Computed values

Si5C7 [Cm] was studied in GFN1-xTB (tight binding), where its near-Fermi-level density of states (DOS, window half-width ≈ 0.4 eV) equals 0.118 states/eV per atom.